| Compound | Space group | Method | Net moment [μB per atom] |
|---|---|---|---|
| Bi2O2S | P-3m1 | r²SCAN+rVV10 | 0.00 |
| KCl3 | P2/m | r2SCAN | 0.00 |